Relaxed structures from a DFT study of interstitial Li at the C core of the basal 90° Shockley partial in SiC (P63mc)

They can include metastable forms and reference structures, such as a clean host or a free molecule. Learned potentials proposed many of the starting structures, and made any amorphous part.

The defect in the dipole's cell (C448LiSi448, charge -1), relaxed in r2SCAN:
897
Lattice="19.5527 -20.1928 -1.5565 17.7566 20.1928 1.5522 0 0 12.3107" pbc="T T T"
C 8.881 -5.49 -0.051
Si 8.849 -2.334 -0.097
C 17.577 -17.965 -0.012
Si 19.369 -17.344 -0.007
C 19.456 -15.45 -0.008
Si 15.94 -14.792 -0.011
Si 21.245 -14.827 -0.008
C 15.971 -12.902 -0.011
C 21.285 -12.924 -0.011
Si 14.206 -12.268 -0.012
Si 19.513 -12.288 -0.011
Si 24.856 -12.313 -0.017
C 14.204 -10.396 -0.014
C 19.522 -10.396 -0.012
C 24.867 -10.401 -0.013
Si 12.428 -9.779 -0.014
Si 17.742 -9.762 -0.013
Si 23.085 -9.758 -0.012
Si 28.435 -9.763 -0.016
C 12.409 -7.906 -0.019
C 17.721 -7.871 -0.014
C 23.077 -7.847 -0.011
C 28.442 -7.833 -0.009
Si 8.883 -7.337 -0.03
Si 14.168 -7.269 -0.016
Si 19.489 -7.24 -0.013
Si 24.858 -7.2 -0.01
Si 30.234 -7.207 -0.017
C 14.126 -5.397 -0.016
C 19.438 -5.351 -0.013
C 24.83 -5.288 -0.006
C 30.258 -5.289 -0.021
Si 5.404 -4.819 -0.013
Si 10.624 -4.818 -0.032
Si 15.868 -4.739 -0.015
Si 21.202 -4.707 -0.013
Si 32.078 -4.69 -0.011
Si 26.619 -4.62 0.029
C 10.593 -2.968 -0.037
C 5.476 -2.933 -0.006
C 15.771 -2.852 -0.012
C 21.091 -2.812 -0.017
C 32.159 -2.784 -0.016
Si 3.772 -2.256 0.016
Si 13.974 -2.238 -0.022
Si 19.269 -2.197 -0.014
Si 24.644 -2.117 0.008
Si 30.372 -2.108 -0.029
C 13.787 -0.357 0.008
C 19.068 -0.312 -0.011
C 36.002 -0.305 -0.004
C 26.565 -2.685 0.089
C 4.008 -0.365 0.068
Si 5.881 0.147 0.06
Si 27.173 0.538 0.367
Si 9.376 0.167 1.293
C 8.034 -3.077 1.439
Si 25.084 0.535 1.399
C 20.228 -17.982 1.537
C 22.122 -15.47 1.533
C 16.807 -15.431 1.528
Si 23.924 -14.855 1.529
Si 18.585 -14.807 1.529
C 13.327 -12.879 1.528
C 18.624 -12.912 1.527
C 23.957 -12.943 1.525
Si 16.857 -12.278 1.526
Si 22.18 -12.297 1.527
C 11.55 -10.406 1.526
C 16.86 -10.395 1.525
C 22.192 -10.397 1.527
C 27.541 -10.409 1.524
Si 9.774 -9.8 1.524
Si 15.083 -9.769 1.525
Si 20.409 -9.762 1.527
Si 25.762 -9.756 1.526
C 9.763 -7.937 1.515
C 15.062 -7.888 1.522
C 20.392 -7.863 1.526
C 25.763 -7.834 1.528
Si 11.523 -7.301 1.519
Si 16.822 -7.251 1.524
Si 22.167 -7.226 1.527
Si 27.549 -7.189 1.534
C 6.241 -5.471 1.528
C 11.495 -5.437 1.516
C 16.772 -5.368 1.524
C 22.121 -5.332 1.527
C 27.557 -5.269 1.545
Si 8.018 -4.897 1.487
Si 13.232 -4.768 1.518
Si 18.525 -4.723 1.525
Si 23.893 -4.677 1.53
Si 29.383 -4.657 1.532
C 13.152 -2.883 1.524
C 18.415 -2.832 1.525
C 23.78 -2.783 1.532
C 29.453 -2.76 1.532
Si 11.369 -2.286 1.502
Si 16.607 -2.212 1.526
Si 21.942 -2.176 1.527
Si 33.112 -2.174 1.528
C 16.402 -0.328 1.543
C 21.703 -0.293 1.524
C 33.355 -0.281 1.501
Si 19.902 0.328 1.53
Si 35.155 0.336 1.525
Si 29.924 0.396 1.523
C 8.975 2.13 1.469
C 14.39 2.18 1.537
C 19.734 2.22 1.533
C 24.916 2.386 1.548
Si 10.77 2.755 1.514
Si 16.158 2.819 1.534
Si 21.475 2.864 1.534
Si 31.858 2.896 1.544
C 5.255 4.69 1.542
C 10.697 4.665 1.53
C 16.075 4.713 1.535
C 21.403 4.749 1.541
C 31.922 4.782 1.543
Si 7.064 5.308 1.514
Si 12.479 5.314 1.532
Si 17.843 5.353 1.537
Si 23.152 5.404 1.549
Si 28.429 5.462 1.547
C 7.081 7.228 1.53
C 12.45 7.228 1.537
C 17.802 7.249 1.541
C 23.122 7.282 1.547
C 28.429 7.325 1.542
Si 10.662 7.855 1.534
Si 16.017 7.868 1.539
Si 21.345 7.885 1.543
Si 26.654 7.92 1.548
C 10.66 9.774 1.54
C 16.008 9.763 1.543
C 21.329 9.762 1.543
C 26.645 9.779 1.54
Si 14.231 10.4 1.542
Si 19.559 10.393 1.543
Si 24.87 10.387 1.542
C 14.25 12.308 1.546
C 19.568 12.283 1.546
C 24.866 12.252 1.54
Si 16.038 12.927 1.547
Si 21.345 12.894 1.545
C 21.381 14.775 1.548
C 2.873 -2.881 1.551
Si 6.351 -2.4 1.559
Si 27.661 -2.093 1.605
C 11.153 -0.406 1.559
C 1.329 -0.321 1.556
Si 3.137 0.29 1.573
Si 14.568 0.283 1.553
Li 7.224 1.219 1.589
C 3.349 2.185 1.559
C 30.084 2.289 1.557
Si 5.167 2.793 1.553
Si 26.666 2.993 1.599
C 26.669 4.848 1.572
C 16.09 14.822 1.551
Si 17.886 15.445 1.552
C 17.994 17.342 1.559
Si 16.249 17.992 1.554
C 28.155 -0.239 1.736
C 6.661 -0.581 1.831
C 8.256 -0.531 2.599
Si 8.789 -2.367 2.945
C 8.877 -5.493 3.041
Si 10.611 -4.82 3.047
Si 24.686 -2.121 3.04
C 24.419 -0.238 2.996
C 30.817 -0.249 3.014
Si 22.563 0.359 3.041
C 17.571 -17.964 3.067
Si 19.364 -17.341 3.072
C 19.453 -15.448 3.069
Si 15.95 -14.779 3.067
Si 21.242 -14.824 3.069
C 15.978 -12.894 3.067
C 21.283 -12.922 3.066
Si 14.209 -12.271 3.068
Si 19.512 -12.287 3.067
Si 24.856 -12.311 3.062
C 14.206 -10.399 3.065
C 19.521 -10.396 3.066
C 24.867 -10.399 3.065
Si 12.43 -9.784 3.062
Si 17.741 -9.763 3.065
Si 23.085 -9.757 3.066
Si 28.435 -9.761 3.066
C 12.414 -7.915 3.054
C 17.72 -7.872 3.064
C 23.077 -7.847 3.066
C 28.442 -7.832 3.074
Si 8.883 -7.343 3.056
Si 14.169 -7.273 3.058
Si 19.488 -7.24 3.064
Si 24.859 -7.201 3.067
Si 30.234 -7.207 3.075
C 14.128 -5.398 3.055
C 19.436 -5.352 3.064
C 24.833 -5.291 3.066
C 30.26 -5.29 3.083
Si 5.398 -4.832 3.081
Si 15.869 -4.74 3.061
Si 21.2 -4.708 3.065
Si 32.085 -4.698 3.074
Si 26.622 -4.622 3.074
C 5.467 -2.959 3.104
C 10.563 -2.929 3.051
C 15.768 -2.849 3.064
C 21.085 -2.817 3.064
C 32.178 -2.803 3.079
C 26.574 -2.69 3.076
Si 3.764 -2.266 3.096
Si 13.97 -2.241 3.065
Si 19.266 -2.198 3.064
Si 30.41 -2.112 3.069
C 3.933 -0.363 3.129
C 13.709 -0.36 3.118
C 19.059 -0.314 3.061
C 35.99 -0.303 3.077
Si 0.493 0.318 3.097
Si 17.256 0.311 3.067
Si 32.559 0.362 3.052
C 6.083 2.119 3.079
C 11.674 2.125 3.083
C 17.081 2.206 3.069
C 22.363 2.246 3.075
C 32.709 2.256 3.076
C 27.529 2.378 3.146
Si 2.486 2.825 3.1
Si 8 2.803 3.061
Si 13.465 2.781 3.078
Si 18.833 2.843 3.069
Si 24.076 2.93 3.097
Si 34.484 2.872 3.077
Si 29.279 3.001 3.092
C 7.965 4.681 3.05
C 13.386 4.684 3.074
C 18.749 4.73 3.075
C 24.036 4.801 3.098
C 29.303 4.853 3.082
Si 9.781 5.294 3.067
Si 15.164 5.334 3.076
Si 20.506 5.373 3.079
Si 25.787 5.447 3.106
Si 31.072 5.44 3.082
C 9.766 7.217 3.075
C 15.127 7.239 3.079
C 20.467 7.261 3.081
C 25.773 7.312 3.091
Si 7.983 7.863 3.073
Si 13.338 7.86 3.079
Si 18.687 7.876 3.079
Si 23.997 7.904 3.085
Si 29.312 7.925 3.082
C 13.334 9.768 3.082
C 18.673 9.763 3.081
C 23.984 9.769 3.081
Si 11.555 10.419 3.081
Si 16.899 10.397 3.082
Si 22.211 10.387 3.082
C 11.568 12.343 3.084
C 16.916 12.295 3.085
C 22.211 12.263 3.084
Si 13.365 12.95 3.084
Si 18.697 12.914 3.086
Si 23.985 12.861 3.079
C 18.745 14.803 3.09
C 13.408 14.85 3.086
Si 20.532 15.418 3.091
Si 15.218 15.465 3.089
C 15.321 17.364 3.09
Si 18.9 17.973 3.1
Si 5.715 0.19 3.222
Si 11.826 0.22 3.152
Si 27.876 0.566 3.441
Si 8.316 0.204 4.363
C 8.046 -3.015 4.533
Si 29.968 0.542 4.472
C 8.811 2.086 4.55
C 20.226 -17.979 4.609
Si 22.036 -17.36 4.616
C 22.119 -15.465 4.607
C 16.805 -15.433 4.607
Si 23.921 -14.853 4.604
Si 18.585 -14.809 4.609
C 13.325 -12.887 4.606
C 18.624 -12.912 4.607
C 23.955 -12.94 4.6
Si 16.857 -12.278 4.607
Si 22.18 -12.297 4.605
C 11.552 -10.407 4.602
C 16.86 -10.395 4.605
C 22.192 -10.396 4.604
C 27.54 -10.409 4.602
Si 9.775 -9.807 4.602
Si 15.083 -9.768 4.603
Si 20.409 -9.761 4.604
Si 25.762 -9.756 4.604
C 9.767 -7.948 4.592
C 15.061 -7.886 4.6
C 20.394 -7.861 4.603
C 25.761 -7.832 4.607
Si 11.527 -7.314 4.589
Si 16.822 -7.251 4.601
Si 22.17 -7.224 4.604
Si 27.544 -7.18 4.613
C 6.252 -5.471 4.61
C 11.504 -5.453 4.58
C 16.772 -5.368 4.6
C 22.128 -5.327 4.604
C 27.534 -5.245 4.624
Si 8.018 -4.873 4.573
Si 13.244 -4.788 4.596
Si 18.525 -4.725 4.602
Si 23.905 -4.67 4.603
Si 29.338 -4.606 4.608
C 2.871 -2.874 4.635
C 13.178 -2.91 4.6
C 18.416 -2.833 4.602
C 23.815 -2.768 4.594
C 29.336 -2.631 4.604
Si 11.405 -2.357 4.617
Si 6.364 -2.316 4.638
Si 16.613 -2.214 4.602
Si 21.955 -2.174 4.595
Si 33.122 -2.175 4.609
C 1.339 -0.321 4.648
C 16.423 -0.328 4.604
C 21.707 -0.294 4.57
C 33.353 -0.282 4.607
Si 14.609 0.288 4.614
Si 19.907 0.328 4.587
Si 35.15 0.337 4.618
Si 25.124 0.386 4.596
C 3.368 2.184 4.641
C 14.413 2.184 4.607
C 19.732 2.22 4.606
C 24.963 2.284 4.629
C 30.142 2.392 4.62
Si 10.708 2.683 4.606
Si 5.209 2.773 4.645
Si 16.173 2.824 4.608
Si 21.47 2.865 4.61
Si 31.892 2.939 4.617
C 10.664 4.624 4.61
C 5.262 4.682 4.622
C 16.082 4.716 4.613
C 21.401 4.75 4.617
C 26.667 4.834 4.648
C 31.942 4.811 4.619
Si 7.066 5.308 4.611
Si 12.463 5.296 4.612
Si 17.848 5.356 4.615
Si 23.146 5.416 4.625
Si 28.429 5.451 4.631
C 7.082 7.229 4.612
C 12.441 7.218 4.615
C 17.805 7.251 4.618
C 23.119 7.29 4.624
C 28.429 7.318 4.623
Si 10.659 7.857 4.616
Si 16.018 7.869 4.617
Si 21.343 7.888 4.621
Si 26.654 7.917 4.626
C 10.66 9.775 4.619
C 16.009 9.765 4.62
C 21.328 9.764 4.621
C 26.646 9.776 4.618
Si 14.231 10.403 4.62
Si 19.557 10.393 4.621
Si 24.869 10.384 4.62
C 14.249 12.311 4.623
C 19.566 12.282 4.625
C 24.865 12.25 4.618
Si 16.038 12.928 4.624
Si 21.342 12.891 4.624
C 16.089 14.823 4.627
C 21.376 14.769 4.63
Si 17.885 15.447 4.63
C 17.992 17.346 4.637
Si 16.244 17.993 4.632
Si 27.381 -2.065 4.671
C 6.563 -0.415 4.747
Si 3.155 0.291 4.684
Si 26.672 2.974 4.673
C 11.02 -0.527 4.814
C 26.898 -0.233 4.797
C 9.477 -0.553 5.554
Si 8.972 -2.386 5.999
C 17.577 -17.965 6.143
Si 19.369 -17.343 6.149
C 19.456 -15.449 6.147
Si 15.94 -14.792 6.145
Si 21.245 -14.826 6.149
C 15.971 -12.903 6.144
C 21.285 -12.923 6.145
Si 14.207 -12.27 6.143
Si 19.513 -12.288 6.145
Si 24.856 -12.315 6.14
C 14.206 -10.398 6.142
C 19.521 -10.396 6.143
C 24.867 -10.402 6.143
Si 12.429 -9.783 6.142
Si 17.742 -9.762 6.143
Si 23.085 -9.758 6.143
Si 28.435 -9.762 6.141
C 12.411 -7.912 6.136
C 17.721 -7.871 6.141
C 23.077 -7.847 6.144
C 28.442 -7.832 6.147
Si 8.884 -7.351 6.128
Si 14.17 -7.274 6.14
Si 19.489 -7.24 6.142
Si 24.858 -7.2 6.146
Si 30.234 -7.207 6.138
C 8.888 -5.506 6.105
C 14.13 -5.4 6.139
C 19.439 -5.351 6.141
C 24.83 -5.288 6.15
C 30.258 -5.289 6.134
Si 10.644 -4.881 6.138
Si 5.403 -4.819 6.147
Si 15.874 -4.743 6.141
Si 21.203 -4.707 6.141
Si 32.078 -4.69 6.144
C 10.654 -3.053 6.142
C 15.78 -2.854 6.142
C 21.094 -2.813 6.136
C 32.158 -2.784 6.139
Si 13.991 -2.247 6.144
Si 19.274 -2.198 6.138
Si 30.372 -2.108 6.126
C 19.082 -0.312 6.134
C 24.24 -0.263 6.099
C 30.638 -0.216 6.078
Si 17.273 0.312 6.139
Si 22.497 0.349 6.122
Si 32.491 0.372 6.125
C 11.71 2.126 6.132
C 17.087 2.206 6.146
C 22.353 2.245 6.146
Si 7.966 2.72 6.129
Si 13.484 2.795 6.141
Si 18.837 2.841 6.148
C 7.964 4.647 6.14
C 13.393 4.692 6.149
Si 9.769 5.284 6.148
Si 26.619 -4.62 6.185
C 5.474 -2.936 6.157
C 26.566 -2.685 6.244
Si 3.776 -2.245 6.178
Si 24.645 -2.117 6.163
C 4.03 -0.351 6.238
C 13.81 -0.36 6.152
C 35.995 -0.305 6.15
Si 12.007 0.227 6.194
Si 0.48 0.321 6.17
C 6.101 2.137 6.201
C 32.697 2.258 6.155
C 27.518 2.355 6.225
Si 24.07 2.934 6.151
Si 29.27 2.949 6.175
Si 34.48 2.869 6.159
C 18.751 4.73 6.154
C 24.033 4.802 6.157
C 29.296 4.822 6.168
Si 15.17 5.339 6.151
Si 20.508 5.372 6.157
Si 25.787 5.444 6.18
Si 31.065 5.429 6.16
C 9.762 7.213 6.151
C 15.13 7.242 6.155
C 20.468 7.261 6.16
C 25.773 7.31 6.167
Si 7.982 7.864 6.153
Si 13.34 7.859 6.154
Si 18.688 7.877 6.158
Si 23.997 7.903 6.163
Si 29.313 7.925 6.159
C 13.336 9.766 6.157
C 18.673 9.763 6.16
C 23.985 9.767 6.16
Si 11.557 10.414 6.159
Si 16.899 10.397 6.16
Si 22.212 10.387 6.16
C 11.573 12.332 6.163
C 16.915 12.296 6.163
C 22.214 12.264 6.162
Si 13.368 12.947 6.164
Si 18.696 12.914 6.164
Si 23.99 12.861 6.16
C 13.413 14.847 6.168
C 18.744 14.804 6.168
Si 20.53 15.422 6.172
Si 15.22 15.464 6.167
C 15.326 17.362 6.171
Si 18.898 17.975 6.182
Si 5.919 0.235 6.321
Si 27.173 0.538 6.523
Si 9.439 0.193 7.409
C 8.066 -3.03 7.541
Si 8.028 -4.874 7.627
Si 25.083 0.534 7.555
C 8.988 2.092 7.593
C 20.228 -17.982 7.692
C 22.121 -15.47 7.69
C 16.807 -15.431 7.684
Si 23.924 -14.86 7.686
Si 18.585 -14.808 7.685
C 13.328 -12.879 7.683
C 18.624 -12.912 7.683
C 23.956 -12.945 7.682
Si 16.857 -12.278 7.682
Si 22.181 -12.299 7.684
C 11.551 -10.406 7.683
C 16.86 -10.396 7.681
C 22.192 -10.397 7.683
C 27.542 -10.41 7.679
Si 9.774 -9.803 7.682
Si 15.084 -9.77 7.681
Si 20.409 -9.762 7.682
Si 25.762 -9.758 7.681
C 9.765 -7.941 7.673
C 15.063 -7.889 7.679
C 20.392 -7.863 7.681
C 25.763 -7.834 7.684
Si 11.529 -7.315 7.683
Si 16.823 -7.252 7.68
Si 22.167 -7.227 7.682
Si 27.549 -7.19 7.689
C 6.253 -5.463 7.679
C 11.509 -5.459 7.684
C 16.775 -5.37 7.679
C 22.121 -5.333 7.682
C 27.556 -5.269 7.701
Si 13.241 -4.777 7.68
Si 18.528 -4.725 7.68
Si 23.893 -4.677 7.686
Si 29.383 -4.657 7.687
C 2.867 -2.879 7.701
C 13.175 -2.891 7.683
C 18.424 -2.834 7.678
C 23.78 -2.783 7.687
C 29.453 -2.759 7.688
Si 6.37 -2.362 7.696
Si 11.403 -2.3 7.676
Si 16.622 -2.214 7.681
Si 21.943 -2.176 7.682
Si 33.111 -2.174 7.683
C 11.207 -0.415 7.713
C 1.316 -0.32 7.704
C 16.446 -0.328 7.675
C 21.703 -0.294 7.678
C 33.352 -0.281 7.656
Si 3.12 0.298 7.722
Si 14.639 0.289 7.689
Si 19.904 0.327 7.684
Si 35.152 0.336 7.681
Si 29.925 0.395 7.679
C 3.347 2.193 7.71
C 14.413 2.186 7.68
C 19.734 2.22 7.688
C 30.084 2.289 7.713
C 24.916 2.386 7.703
Si 5.182 2.796 7.711
Si 10.78 2.755 7.67
Si 16.172 2.825 7.685
Si 21.475 2.864 7.689
Si 31.858 2.896 7.699
C 5.25 4.697 7.698
C 10.698 4.664 7.681
C 16.082 4.718 7.69
C 21.403 4.749 7.697
C 26.669 4.848 7.728
C 31.923 4.782 7.699
Si 7.063 5.301 7.678
Si 12.48 5.316 7.69
Si 17.848 5.356 7.692
Si 23.152 5.403 7.705
Si 28.429 5.461 7.703
C 7.081 7.227 7.688
C 12.449 7.229 7.692
C 17.805 7.252 7.696
C 23.123 7.281 7.703
C 28.429 7.325 7.698
Si 10.659 7.852 7.693
Si 16.019 7.87 7.695
Si 21.345 7.886 7.699
Si 26.654 7.918 7.704
C 10.66 9.772 7.697
C 16.009 9.765 7.698
C 21.33 9.762 7.699
C 26.646 9.776 7.697
Si 14.231 10.401 7.698
Si 19.559 10.393 7.699
Si 24.869 10.382 7.698
C 24.866 12.246 7.696
C 14.249 12.308 7.702
C 19.569 12.283 7.702
Si 16.038 12.927 7.703
Si 21.345 12.894 7.701
C 16.088 14.821 7.706
C 21.381 14.773 7.705
Si 17.883 15.445 7.708
C 17.989 17.342 7.715
Si 16.245 17.993 7.709
Si 27.661 -2.093 7.761
Si 26.666 2.993 7.755
C 6.746 -0.527 7.919
C 28.156 -0.239 7.892
C 8.293 -0.532 8.668
Si 8.812 -2.349 9.089
Si 7.959 2.688 9.146
C 17.572 -17.965 9.223
Si 19.365 -17.343 9.227
C 19.453 -15.449 9.225
Si 15.951 -14.779 9.223
Si 21.243 -14.826 9.226
C 15.978 -12.895 9.223
C 21.283 -12.923 9.223
Si 14.209 -12.271 9.223
Si 19.512 -12.288 9.223
Si 24.859 -12.316 9.217
C 14.207 -10.399 9.221
C 19.521 -10.396 9.222
C 24.869 -10.403 9.22
Si 12.431 -9.784 9.222
Si 17.741 -9.764 9.221
Si 23.086 -9.759 9.221
Si 28.435 -9.763 9.22
C 12.416 -7.917 9.219
C 17.72 -7.873 9.22
C 23.077 -7.848 9.221
C 28.442 -7.832 9.229
Si 8.883 -7.331 9.208
Si 14.171 -7.272 9.217
Si 19.488 -7.241 9.22
Si 24.859 -7.202 9.222
Si 30.234 -7.207 9.23
C 8.876 -5.476 9.187
C 14.133 -5.4 9.214
C 19.437 -5.353 9.22
C 24.833 -5.291 9.222
C 30.26 -5.29 9.239
Si 5.401 -4.824 9.225
Si 10.617 -4.811 9.205
Si 15.874 -4.74 9.218
Si 21.2 -4.709 9.221
Si 32.084 -4.698 9.23
Si 26.622 -4.622 9.229
C 5.471 -2.954 9.227
C 10.571 -2.934 9.193
C 15.785 -2.853 9.218
C 21.086 -2.817 9.22
C 32.178 -2.803 9.235
C 26.573 -2.69 9.232
Si 3.768 -2.255 9.234
Si 13.994 -2.232 9.225
Si 19.268 -2.2 9.221
Si 24.685 -2.121 9.196
Si 30.41 -2.112 9.225
C 3.93 -0.356 9.248
C 13.825 -0.35 9.208
C 19.062 -0.316 9.217
C 35.987 -0.303 9.231
C 24.417 -0.238 9.152
C 30.816 -0.249 9.17
Si 0.488 0.318 9.249
Si 17.261 0.31 9.224
Si 22.56 0.359 9.198
Si 32.559 0.361 9.208
C 6.066 2.126 9.226
C 11.71 2.134 9.207
C 17.082 2.205 9.225
C 22.361 2.245 9.231
C 32.71 2.256 9.232
Si 13.477 2.789 9.224
Si 18.832 2.842 9.226
Si 34.484 2.872 9.233
Si 29.279 3.001 9.248
C 7.962 4.628 9.192
C 13.396 4.691 9.226
C 18.749 4.73 9.231
C 29.303 4.853 9.238
Si 9.769 5.269 9.221
Si 15.169 5.338 9.231
Si 20.506 5.372 9.235
Si 31.072 5.44 9.237
C 9.762 7.205 9.229
C 15.13 7.242 9.234
C 20.468 7.261 9.237
C 25.773 7.311 9.247
Si 7.983 7.859 9.227
Si 13.339 7.858 9.234
Si 18.687 7.877 9.235
Si 23.997 7.904 9.242
Si 29.313 7.924 9.238
C 13.334 9.767 9.237
C 18.673 9.763 9.237
C 23.985 9.768 9.238
Si 11.555 10.417 9.236
Si 16.9 10.397 9.237
Si 22.212 10.388 9.238
C 11.567 12.343 9.24
C 16.916 12.295 9.24
C 22.215 12.266 9.239
Si 13.365 12.949 9.239
Si 18.697 12.914 9.241
Si 23.991 12.866 9.234
C 18.745 14.803 9.245
C 13.407 14.85 9.241
Si 20.53 15.421 9.245
Si 15.216 15.465 9.244
C 15.319 17.364 9.246
Si 5.728 0.234 9.271
Si 11.969 0.224 9.266
C 27.529 2.378 9.302
Si 2.488 2.825 9.253
Si 24.075 2.929 9.253
C 24.036 4.8 9.254
Si 25.787 5.446 9.262
Si 18.896 17.975 9.252
Si 27.876 0.566 9.596
Si 8.333 0.163 10.565
Si 29.968 0.542 10.627
C 9.765 -7.938 10.745
Si 11.524 -7.299 10.749
C 11.5 -5.436 10.741
Si 8.016 -4.85 10.722
C 8.037 -2.998 10.67
C 13.17 -2.906 10.748
Si 11.39 -2.252 10.739
C 11.271 -0.457 10.739
C 21.703 -0.294 10.729
Si 19.9 0.326 10.748
C 8.818 2.057 10.676
Si 10.709 2.642 10.734
Si 7.072 5.287 10.746
C 20.228 -17.982 10.765
C 22.122 -15.47 10.764
C 16.805 -15.433 10.762
Si 23.923 -14.856 10.756
Si 18.584 -14.809 10.764
C 13.324 -12.886 10.762
C 18.623 -12.913 10.762
C 23.956 -12.944 10.756
Si 16.857 -12.277 10.762
Si 22.181 -12.298 10.76
C 11.551 -10.405 10.759
C 16.86 -10.395 10.761
C 22.193 -10.397 10.76
C 27.541 -10.412 10.756
Si 9.774 -9.799 10.757
Si 15.083 -9.767 10.759
Si 20.41 -9.761 10.76
Si 25.762 -9.757 10.759
C 15.062 -7.886 10.758
C 20.394 -7.861 10.759
C 25.761 -7.833 10.762
Si 16.822 -7.251 10.758
Si 22.17 -7.224 10.76
Si 27.544 -7.181 10.768
C 6.251 -5.463 10.758
C 16.773 -5.369 10.758
C 22.127 -5.327 10.76
C 27.534 -5.246 10.779
Si 13.241 -4.77 10.75
Si 18.526 -4.724 10.759
Si 23.904 -4.67 10.759
Si 29.337 -4.606 10.764
C 2.876 -2.874 10.779
C 18.418 -2.834 10.76
C 23.814 -2.768 10.75
C 29.336 -2.631 10.76
Si 6.352 -2.304 10.754
Si 16.614 -2.214 10.761
Si 21.953 -2.174 10.752
Si 33.122 -2.175 10.765
Si 27.381 -2.065 10.827
C 6.486 -0.424 10.769
C 1.339 -0.322 10.795
C 16.427 -0.329 10.766
C 33.354 -0.282 10.763
Si 3.159 0.285 10.814
Si 14.608 0.282 10.767
Si 35.152 0.336 10.774
Si 25.123 0.386 10.751
C 3.369 2.178 10.796
C 14.408 2.182 10.764
C 19.729 2.219 10.764
C 24.963 2.284 10.785
C 30.142 2.392 10.776
Si 5.213 2.758 10.793
Si 16.167 2.821 10.765
Si 21.468 2.864 10.767
Si 31.892 2.939 10.773
Si 26.672 2.974 10.829
C 10.665 4.608 10.757
C 5.263 4.672 10.783
C 16.082 4.714 10.768
C 21.4 4.75 10.773
C 26.667 4.835 10.804
C 31.942 4.811 10.774
Si 12.46 5.288 10.763
Si 17.847 5.354 10.771
Si 23.145 5.416 10.781
Si 28.429 5.451 10.786
C 7.083 7.218 10.762
C 12.441 7.214 10.769
C 17.805 7.251 10.774
C 23.118 7.29 10.78
C 28.429 7.318 10.779
Si 10.658 7.851 10.767
Si 16.019 7.869 10.773
Si 21.343 7.889 10.777
Si 26.654 7.918 10.783
C 10.66 9.772 10.773
C 16.009 9.765 10.776
C 21.328 9.765 10.777
C 26.645 9.776 10.774
Si 14.231 10.403 10.775
Si 19.558 10.394 10.777
Si 24.87 10.387 10.775
C 14.249 12.311 10.778
C 19.568 12.282 10.779
C 24.867 12.254 10.772
Si 16.038 12.928 10.779
Si 21.344 12.893 10.779
C 16.089 14.823 10.782
C 21.379 14.771 10.781
Si 17.885 15.447 10.784
C 17.991 17.345 10.791
Si 16.243 17.993 10.787
C 26.898 -0.233 10.952
C 8.768 -0.55 12.125
C 30.639 -0.216 12.234
Si 8.002 2.738 12.226
C 24.24 -0.262 12.255
Si 11.941 0.217 12.263
Si 0.49 0.318 12.324
Si 17.25 0.31 12.308
Si 22.496 0.35 12.278
Si 32.492 0.372 12.28
C 11.69 2.128 12.289
C 17.077 2.204 12.307
C 22.353 2.245 12.301
C 32.698 2.258 12.311
Si 2.485 2.826 12.325
Si 13.465 2.784 12.295
Si 18.831 2.839 12.306
Si 24.07 2.934 12.306
Si 29.27 2.95 12.33
Si 34.48 2.869 12.315
C 7.968 4.649 12.287
C 13.39 4.687 12.303
C 18.748 4.728 12.31
C 24.033 4.802 12.312
C 29.296 4.822 12.324
Si 9.778 5.278 12.293
Si 15.165 5.335 12.305
Si 20.506 5.371 12.313
Si 25.786 5.445 12.335
Si 31.065 5.429 12.315
C 9.765 7.21 12.306
C 15.129 7.239 12.31
C 20.467 7.26 12.315
C 25.773 7.311 12.323
Si 7.984 7.859 12.302
Si 13.339 7.857 12.307
Si 18.687 7.876 12.313
Si 23.997 7.904 12.319
Si 29.312 7.927 12.315
C 13.336 9.764 12.312
C 18.673 9.763 12.315
C 23.985 9.769 12.315
Si 11.558 10.413 12.312
Si 16.899 10.397 12.315
Si 22.213 10.389 12.315
C 11.574 12.331 12.317
C 16.915 12.296 12.318
C 22.215 12.267 12.316
Si 13.368 12.947 12.319
Si 18.697 12.915 12.318
Si 23.991 12.868 12.313
C 13.413 14.847 12.323
C 18.746 14.804 12.322
Si 20.533 15.423 12.322
Si 15.22 15.464 12.323
C 15.327 17.362 12.327
Si 18.902 17.974 12.332
C 6.114 2.098 12.362
C 27.518 2.355 12.38
